Simulation summary

Compound, Symmetry, Case, Method, Remark, Result
AlN, No. 186, "O interstitial at an a-type TED, Burgers vector 1/3⟨11-20⟩, line along [0001], glide plane (1-100), core structure: 4 ring, one defect per 10.0 Å of line", dielectric-dependent r²SCAN hybrid on r²SCAN geometries, "the same calculation in r2SCAN missed its lab check in Si; the clean core has a lower form, which was corrected for; the core shifts or is rebuilt, so it depends on the defects' spacing", "binding energy to the dislocation (positive = attractive) for a mid-gap Fermi level, charge state -1 at the core and 0 in the bulk 5.44 eV"
Mo, No. 229, "Cr substituting for Mo at a ⟨100⟩ edge dislocation, b = ⟨100⟩, line direction ⟨011⟩, slip plane (011), defect spacing of 8.9 Å along the line", r²SCAN on PBEsol geometries, this method missed its lab check in other metals, "segregation energy to the dislocation, sign chosen so that positive means attraction 1.09 eV"
Ge, No. 227, "In_Ge at the perfect screw dislocation, Burgers vector 1/2⟨110⟩, line along ⟨110⟩, core structure: glide set, reconstructed with a double period, one defect per 16.1 Å of line", HSE06 on r²SCAN geometries, "the same calculation in r2SCAN missed its lab check in Si; the clean core has a lower form, which was corrected for; an electronic state is unsure", binding energy to the dislocation in charge state -1 (positive = attractive) 0.39 eV
SiC, No. 186, "Al_i at the C-terminated core of the 90° Shockley partial of a basal-plane dislocation, 4H polytype, Burgers vector 1/3⟨1-100⟩, line along ⟨11-20⟩, glide plane (0001), core structure: glide set, with the double-period reconstruction, one defect per 12.3 Å of line", DFT (r2SCAN), this method missed its lab check in Si, "Eb to the dislocation (Eb > 0 attractive), EF − E_VBM = 0.48 eV 2.14 eV; Eb to the dislocation (Eb > 0 attractive), EF − E_VBM = 2.4 eV 6.99 eV"
Pt, No. 225, "Cl interstitial at the 60° 1/2⟨110⟩ dislocation, b = 1/2⟨110⟩, ξ ∥ ⟨110⟩, (111) glide plane, defect repeated periodically every 8.3 Å along the line", r²SCAN on PBEsol geometries, this method missed its lab check in other metals, "segregation energy to the dislocation, sign chosen so that positive means attraction 4.20 eV"
GaAs, F-43m, "interstitial Zn at the As core of the Frank partial of vacancy type, Burgers vector 1/3⟨111⟩, line along ⟨110⟩, fault plane (111), lowest core structure found, one defect per 16.0 Å of line", DFT (r2SCAN), this method missed its lab check in Si, "binding energy to the dislocation (positive = attractive) for a mid-gap Fermi level, charge state 0 at the core and +2 in the bulk 2.29 eV; binding energy to the dislocation in charge state +2 (positive = attractive) 1.94 eV; binding energy to the dislocation in charge state +1 (positive = attractive) 2.08 eV; binding energy to the dislocation in charge state 0 (positive = attractive) 2.44 eV"
C, No. 227, "germanium on the carbon site at the undissociated 60° dislocation, Burgers vector 1/2⟨110⟩, line along ⟨110⟩, glide plane (111), core structure: glide set, with a 5/7 ring and its core atoms paired along the line, one defect per 10.1 Å of line", DFT (r2SCAN), this method missed its lab check in Si, binding energy to the dislocation in charge state 0 (positive = attractive) 4.94 eV
AlAs, No. 216, "substitutional Si on the As site at the Al-core 30° Shockley partial, Burgers vector 1/6⟨112⟩, line along ⟨110⟩, glide plane (111), core structure: glide set, with its core atoms paired along the line, one defect per 16.1 Å of line", DFT (r2SCAN), this method missed its lab check in Si, binding energy to the dislocation in charge state 0 (positive = attractive) 0.88 eV